DFT results

| Formula | Space group | System | Method | Remark | Result |
|---|---|---|---|---|---|
| SrHfB2C2 | P-3m1 | - | PET-MAD-S 1.6 (machine-learned potential) | without LO-TO splitting | maximum zone-center phonon frequency (no LO-TO splitting) 869 cm^-1 |
| Mn3Fe2Co | Cmm2 | - | MACE-MPA-0 (machine-learned potential) | - | average volume per atom 11 Å³/atom |
| BaIr2Sn2(101) surface | I4/mmm | 4.2 Å slab | GGA-PBEsol | - | density of states N(E) averaged over approximately EF ± 0.2 eV 0.452 states/eV per atom |
| gadolinium tritelluride | - | I dopant on a Te site (I_Te) (6-fold site) in a sheet, 1 of 24 replaced | GGA-PBEsol | doubtful | vacuum work function 4.9 eV |
| Hf2VSnSe8 | P2/m | - | r²SCAN+D3(BJ) | not the ground state | average layer-to-layer distance 6.082 Å |
| Zr2TaSe6 | C2/m | sheet, 1 layer | DFT-LDA | - | vacuum work function 5.3 eV |
| MgHg2Te3 | Cm | I dopant on a Te site (I_Te) (next to 2 Hg and 2 Mg), 1 of 18 replaced | HSE06 hybrid DFT | - | calculated largest energy gap near the Fermi level 1.061 eV; calculated highest occupied to lowest unoccupied eigenvalue gap 0.000 eV |
| ordered Y2Si0.5Ge0.5S(100) surface | I-4m2 | 14.1 Å slab | optB88-vdW | - | vacuum work function 3.9 eV |
| BaIrAl4 | Pmma | - | r2SCAN meta-GGA | - | average volume per atom 22 Å³/atom |
| Pt4Ni5(100) surface | I4/mmm | 7.8 Å slab | EAM (force field) | - | surface energy per unit area 2.5 J/m^2 |
| LuAgSn(11-20) surface | P63mc | 9.2 Å slab | GGA-PBEsol | - | surface energy per unit area 1.3 J/m^2 |
| Ba3Ga2Si2 | Immm | neutral Ga monovacancy (V_Ga), 35 atoms/cell | HSE06 hybrid DFT | - | density of states N(E) averaged over approximately EF ± 0.4 eV 0.353 states/eV per atom |
| Zr2Nb2C3 | R-3m | - | DFT-LDA | - | density of states N(E) averaged over approximately EF ± 0.4 eV 0.538 states/eV per atom |
| Ca6Pt5Ag | Cmmm | (010) surface, 7.3 Å film | GGA-PBEsol | doubtful: the k-mesh, or the interpolation on it, may be too coarse | density of states N(E) averaged over approximately EF ± 0.2 eV 0.275 states/eV per atom |
| WMn2Al(110) surface | Fm-3m | 6.2 Å slab | DFT-LDA | - | magnetic moment per atom 0.6 μ_B/atom |
| Ti3MoGa2 | P4/mmm | (110) surface, 11.3 Å film | r²SCAN+SOC | - | vacuum work function 4.5 eV |
| Zr2TaC2 | C2/c | neutral C monovacancy (V_C), supercell size: 30 atoms, reference: pure elements | r2SCAN meta-GGA | - | defect formation energy 2.8 eV |
| chromium tetraphosphide(001) surface | C2/c | 5.3 Å slab | GGA-PBEsol | - | mean nearest-neighbour (NN) spacing 2.191 Å; film thickness measured between the outermost atomic centers 3.477 Å; shortest interatomic distance 2.187 Å |
| Cu6Zn6In | C2/m | neutral In antisite on the Cu site (In_Cu) (site 2 of 2), supercell size: 26 atoms, reference: pure elements | MACE-MPA-0 (machine-learned potential) | - | defect formation energy 1.0 eV |
| Z-phase NbCrN(101) surface | - | 11.1 Å slab | MS1 | doubtful: it includes the strain energy of another functional's geometry | surface energy per unit area 3.5 J/m^2 |
| Ag2CuSn(100) surface | Pmmn | 4.6 Å slab | r2SCAN meta-GGA | - | surface energy per unit area 0.8 J/m^2 |
| Rb2SeBr4 | I4/mmm | S dopant on a Br site (S_Br), 1 of 16 replaced | HSE06 hybrid DFT | - | calculated largest energy gap near the Fermi level 1.447 eV; calculated highest occupied to lowest unoccupied eigenvalue gap 1.447 eV; net spin magnetisation per cell 1 Bohr magnetons; maximum spin magnetic moment on a single atom 0.289 Bohr magnetons |
| ordered TaSe0.25S1.75 | R3m | - | DFT-LDA | - | density of states N(E) averaged over approximately EF ± 0.4 eV 0.461 states/eV per atom |
| UNi5 | F-43m | - | HISS | - | calculated band-gap energy 0.0 eV |